crystal; symmetry; system; functional; remark; result
structural model 2 of SiO₂ on (001)-oriented Si; -; "O atom (bonded to 2 Si at 1.59 to 1.84 Å with an angle of 90°; 0.0 Å from the defect's centre; 2.6 Å into the amorphous SiO2 from the interface) at an O dangling bond (backed by one Si) (charge -1; 2.6 Å into the amorphous SiO2 from the interface) in a stack"; PBEsol ΔSCF on HSE06 geometries; "atoms' shifts narrowly missed their lab check; one small model of the interface"; "O 1s chemical shift relative to the same atom in the absence of the defect -2.86 eV; initial-state term of ΔE_B(O 1s) relative to the same atom in the defect-free model -2.23 eV; final-state (screening) contribution to the O 1s binding energy shift relative to the same atom in the defect-free structure -0.63 eV"
amorphous In-Ga-Zn oxide (In:Ga:Zn = 4:2:3); -; "O atom (of a hydroxyl; neighbours Zn at 2.01 Å (which has 4 O), Zn at 2.05 Å (5 O), In at 2.25 Å (4 O); H at 0.978 Å; 0.98 Å from the defect) at interstitial H (charge -1; as a hydroxyl; nearest metals Zn at 2.3 Å, Ga at 2.5 Å, Zn at 2.6 Å, In at 2.8 Å and Zn at 2.9 Å)"; r2SCAN ΔSCF; "a learned potential made the glass; it may ionize in a larger cell; metals trap two of the electrons, and in HSE06 such forms are almost never as stable as charge +1; includes a lasting rearrangement of the glass; without the cell's charged background, about 0.2 eV higher per unit of positive charge"; ΔE_B(O 1s) with respect to the pristine-film O average 0.90 eV
unsupported (110) nanosheet comprising 8 cationic layers of m-HfO₂ (P21/c); -; 1×2 cell, bare; r2SCAN+rVV10; not checked against measurements; "mean effective coordination number CN_eff for cation plane 1 from the top surface and its counterpart from the bottom surface 5.3; mean effective coordination number CN_eff for cation plane 2 from the top surface and its counterpart from the bottom surface 6.5; mean effective coordination number CN_eff for cation plane 3 from the top surface and its counterpart from the bottom surface 6.7; mean effective coordination number CN_eff for cation plane 4 from the top surface and its counterpart from the bottom surface 6.7"
CH₃CH₂O on Ru(0001); -; -; rev-vdW-DF2; this method missed its lab check; energy of formation from CH₄(g), H₂O(g) and H₂(g) 0.70 eV
YCu₂Si₂; I4/mmm, tetragonal; -; r2SCAN + spin-orbit coupling + Boltzmann transport; the same calculation in r2SCAN missed its lab check; "ρ_ph along the a axis at 295 K 10.0 μΩ·cm; c-axis phonon-limited resistivity at 295 K 9.71 μΩ·cm; average electrical resistivity over crystal directions at 295 K, phonon scattering only 9.91 μΩ·cm"
Ru grown pseudomorphically on Ag(100); -; -; rev-vdW-DF2; the same calculation in r2SCAN+rVV10 missed its lab check on wetting; "differential formation energy per atom of monolayer 1, unstrained bulk metal reference (wetting if negative) 2.26 eV; energy cost per atom of growing monolayer 2 from strain-free bulk metal -0.42 eV; energy cost per atom of growing monolayer 3 from strain-free bulk metal 0.85 eV; energy per unit area to cover the bare substrate with one monolayer taken from the bulk metal 4.29 J m-2; first-layer binding energy per atom with respect to isolated gas-phase atoms (positive if bound) 4.90 eV; first-monolayer subsurface energy relative to the surface overlayer, per atom (negative if burial is favoured) -0.66 eV"
monoclinic (P21/c) ZrO2 with Ce on 6.25% of the cation sites; -; stress-free, one quasi-random Zr30Ce2O64 cell; PBEsol; not checked against measurements; orientationally averaged ε_∞ 5.44
SiH3I adsorbed on Si-terminated C49-TiSi2(021) (axes a < c < b); -; -; optB88-vdW//rev-vdW-DF2; "the same calculation in rev-vdW-DF2 missed its lab check; some starts fell apart, so it may be short-lived"; "adsorption energy E_ads (negative = bound) -0.38 eV; energy of formation from SiH₄(g), HI(g) and H₂(g) -1.05 eV"
SiH3F adsorbed on Mo(111); -; -; rev-vdW-DF2; some starts fell apart, so it may be short-lived; "ΔE_ZPE upon adsorption -0.07 eV; sum of net atomic Bader charges over the adsorbate -0.73 e; adsorbate-induced work function change, one adsorbate per 1.2 nm² 0.48 eV; highest-frequency harmonic mode of the adsorbate 1500 cm-1"
solution-phase reaction CH₃C(O)OOH + SiH₂F(GeH₃) → CH₃COOH + SiHF(OH)(GeH₃) (solvent: water); -; undissociated molecules at 1 mol/L in pure water, no explicit solvent; DLPNO-CCSD(T)/CBS//B3LYP-D4 plus ωB97M-V/SMD solvation; checked against only a few measurements; ΔG at 25 °C -451.8 kJ/mol
amorphous GaZnO_x (Ga/Zn = 5/1); -; "Ga atom (neighbours O at 1.84, 1.86, 1.86 and 1.87 Å; nearest metal Zn at 2.82 Å; 5.17 Å from the defect) at an O vacancy holding one H (charge 0; as H on metal; the missing O was bonded to 3 Ga; nearest metals Ga at 1.7 Å, Ga at 2.2 Å, Ga at 2.4 Å, Ga at 3.1 Å and Zn at 3.5 Å)"; r²SCAN; "not checked against measurements; a learned potential made the glass; this method's Ga and In couplings were 30 to 70% too small in two measured radicals; the isotropic part lacks core polarization; this form is never the stable one in HSE06"; "isotropic component of the ⁶⁹Ga hyperfine coupling tensor 124 MHz; smallest-magnitude principal value of the ⁶⁹Ga hyperfine tensor 121 MHz; principal value of A(⁶⁹Ga) with the second-largest magnitude 121 MHz; ⁶⁹Ga hyperfine principal value (largest in magnitude) 130 MHz"
gaseous MoCl3(NCMe)2; -; name: bis(acetonitrile)trichloromolybdenum; ωB97M-V//ωB97X-D3(BJ); -; E_el(doublet) − E_el(quartet) 0.16 eV